Calculated properties

Within PBEsol, Am1 F2 O2 Rb1 (R-3m) is found to have a net magnetization of 0.67 μB/atom. Within r2SCAN, Fe2 Pt3 V1 (P4/mmm) is found to have a net magnetization of 1.12 μB/atom. Within HISS, a nanosheet of MnS2O6F2 (manganese(II) fluorosulfate) (P-3) (2-layer stack) is found to have a net magnetization of 0.45 μB/atom. Within HISS, Nb4MnFe3 (Im-3m) is found to have a net magnetization of 0.53 μB/atom.